Calculated properties

When the point defect $\mathrm{Sr_{i}}$[0] in Sr$_{5}$InGa$_{5}$ in #187 (33-atom supercell) is calculated with LDA, the density of states N(E) averaged over approximately E$_{F}$ ± 0.4 eV is 0.506 states/eV per atom.

We ran r2SCAN on the point defect $\mathrm{Vac_{Ta}}$[0] (site 3 of 7) in Ta$_{13}$W$_{3}$ in #38 (32-atom supercell) and found that its density of states N(E) averaged over approximately E$_{F}$ ± 0.4 eV is 1.035 states/eV per atom.

When NbW3S2Se6 in Imm2 is calculated with rev-vdW-DF2, the density of states N(E) averaged over approximately E$_{F}$ ± 0.4 eV is 0.347 states/eV per atom.

When Y$_{2}$IrNi in #123 is calculated with r2SCAN, the density of states N(E) averaged over approximately E$_{F}$ ± 0.4 eV is 0.519 states/eV per atom.

We ran LDA on the point defect $\mathrm{Pt_{Pd}}$ (12-fold site) in Pd$_{5}$AgSe in #123 (1 of 20 replaced) and found that its density of states N(E) averaged over approximately E$_{F}$ ± 0.4 eV is 0.606 states/eV per atom.

We ran r2SCAN on AuBiTe in #198 and found that its density of states N(E) averaged over approximately E$_{F}$ ± 0.4 eV is 0.420 states/eV per atom.

We ran HSE06 on the point defect $\mathrm{Vac_{Hf}}$[0] in HfIr$_{3}$B$_{4}$ in #147 (48-atom supercell) and found that its density of states N(E) averaged over approximately E$_{F}$ ± 0.4 eV is 0.136 states/eV per atom.

When the point defect $\mathrm{Mg_{Ir}}$ (13-fold site) in Ir$_{3}$Si in #140 (1 of 24 replaced) is calculated with BEEF-vdW, the density of states N(E) averaged over approximately E$_{F}$ ± 0.4 eV is 0.619 states/eV per atom.

When the point defect $\mathrm{Pd_{Ga}}$[0] in Zr$_{2}$Pd$_{2}$Cu$_{2}$GaAl in #115 (32-atom supercell) is calculated with PBEsol, the density of states N(E) averaged over approximately E$_{F}$ ± 0.4 eV is 0.498 states/eV per atom.

When the point defect $\mathrm{Ge_{Si}}$ (next to 4 Mn and 1 Si) in MnFeSi$_{4}$ in #123 (1 of 36 replaced) is calculated with r2SCAN+rVV10, the density of states N(E) averaged over approximately E$_{F}$ ± 0.4 eV is 0.335 states/eV per atom, the spin polarization P close to the Fermi level is -6.96 %, the net magnetic moment of the simulation cell (spin only) is 8.503 μ_B and the maximum site-projected spin moment is 1.157 μ_B.

We ran HSE06 on a neutral Ta vacancy in TaNiSi in P-62m (27-atom cell) and found that its density of states N(E) averaged over approximately E$_{F}$ ± 0.4 eV is 0.365 states/eV per atom.

We ran r2SCAN+SOC on the point defect $\mathrm{Zr_{W}}$ in VW$_{2}$CN$_{2}$ in #187 (1 of 8 replaced) and found that its density of states N(E) averaged over approximately E$_{F}$ ± 0.4 eV is 0.216 states/eV per atom.

We ran WC on the point defect $\mathrm{Au_{Mg}}$ in MgTi$_{2}$Sn in #123 (1 of 8 replaced) and found that its density of states N(E) averaged over approximately E$_{F}$ ± 0.4 eV is 1.044 states/eV per atom.

We ran optB88-vdW on MoRu$_{2}$Ni$_{2}$ in #42 and found that its density of states N(E) averaged over approximately E$_{F}$ ± 0.4 eV is 1.308 states/eV per atom.

When a 2D slab of UNI is calculated with LDA+U (remark: doubtful), the density of states N(E) averaged over approximately E$_{F}$ ± 0.4 eV is 0.064 states/eV per atom and the spin polarization P close to the Fermi level is 99.72 %.

When K substituting for La in LaYIn6 in P4/mmm (1 in 4) is calculated with r2SCAN+SOC, the density of states N(E) averaged over approximately E$_{F}$ ± 0.4 eV is 0.449 states/eV per atom.

We ran PBEsol on Sr$_{4}$Cr$_{3}$O$_{10}$ in #139 (remark: not the ground state) and found that its density of states N(E) averaged over approximately E$_{F}$ ± 0.4 eV is 0.465 states/eV per atom, its spin polarization P close to the Fermi level is 85.62 % and its maximum site-projected spin moment is 1.637 μ_B.

When Hf substituting for U in UNi2In in Fm-3m (1 in 8) is calculated with r2SCAN-L, the density of states N(E) averaged over approximately E$_{F}$ ± 0.4 eV is 1.461 states/eV per atom.

We ran PBEsol on the point defect $\mathrm{Al_{Si}}$[0] in Co$_{2}$Al$_{3}$Si in #227 (24-atom supercell) and found that its density of states N(E) averaged over approximately E$_{F}$ ± 0.4 eV is 0.291 states/eV per atom.

When a neutral Ca vacancy in CaPd2O4 in I41/a (28-atom cell) is calculated with MS2, the density of states N(E) averaged over approximately E$_{F}$ ± 0.4 eV is 0.743 states/eV per atom.

We ran LDA on the point defect $\mathrm{Mg_{Au}}$[0] in BaMgAu$_{2}$Ga in #119 (25-atom supercell) and found that its density of states N(E) averaged over approximately E$_{F}$ ± 0.4 eV is 0.549 states/eV per atom.

We ran MS1 on a neutral B interstitial in SrAu4Sb in F-43m (24-atom cell) and found that its density of states N(E) averaged over approximately E$_{F}$ ± 0.4 eV is 0.291 states/eV per atom.

We ran r2SCAN on the point defect $\mathrm{Vac_{Hf}}$[0] (4-fold site) in HfSnS$_{3}$Te in #8 (24-atom supercell) (remark: doubtful: the average over energy may be far from the value at the Fermi level itself, and can even change the other way) and found that its density of states N(E) averaged over approximately E$_{F}$ ± 0.4 eV is 0.054 states/eV per atom.

We ran optB88-vdW on a neutral C interstitial in W3Mo5 in Im-3m (32-atom cell) and found that its density of states N(E) averaged over approximately E$_{F}$ ± 0.4 eV is 0.630 states/eV per atom.

We ran r2SCAN on the point defect $\mathrm{Vac_{N}}$[0] (site 2 of 6) in Hf$_{3}$Zr$_{4}$CN$_{6}$ in #1 (28-atom supercell) and found that its density of states N(E) averaged over approximately E$_{F}$ ± 0.4 eV is 0.288 states/eV per atom.

When Cu$_{3}$AsS$_{3}$Se in #8 is calculated with r2SCAN, the density of states N(E) averaged over approximately E$_{F}$ ± 0.4 eV is 0.230 states/eV per atom.

When Cu$_{11}$Al in #189 is calculated with PBEsol, the density of states N(E) averaged over approximately E$_{F}$ ± 0.4 eV is 0.311 states/eV per atom.

When the point defect $\mathrm{Cu_{Ti}}$ in L21 TiCo$_{2}$Al (with 12.5% copper) is calculated with PBEsol, the density of states N(E) averaged over approximately E$_{F}$ ± 0.4 eV is 0.676 states/eV per atom, the spin polarization P close to the Fermi level is 16.83 %, the net magnetic moment of the simulation cell (spin only) is 3.907 μ_B and the maximum site-projected spin moment is 0.323 μ_B.

When the point defect $\mathrm{Sr_{i}}$[0] in SrLaGa$_{2}$ in #2 (32-atom supercell) is calculated with HSE06, the density of states N(E) averaged over approximately E$_{F}$ ± 0.4 eV is 0.484 states/eV per atom.

We ran r2SCAN+SOC on the point defect $\mathrm{Re_{Pd}}$ (site 2 of 2) in TiAl3-type TaPd$_{3}$ (with 16.7% rhenium) and found that its density of states N(E) averaged over approximately E$_{F}$ ± 0.4 eV is 0.765 states/eV per atom.

We ran PBEsol on the point defect $\mathrm{Cl_{N}}$ in Y$_{2}$NO in #166 (1 of 7 replaced) and found that its density of states N(E) averaged over approximately E$_{F}$ ± 0.4 eV is 0.256 states/eV per atom.

We ran HSE06 on the point defect $\mathrm{Pb_{Ga}}$ in LaGaAl in #194 (1 of 8 replaced) and found that its density of states N(E) averaged over approximately E$_{F}$ ± 0.4 eV is 0.420 states/eV per atom.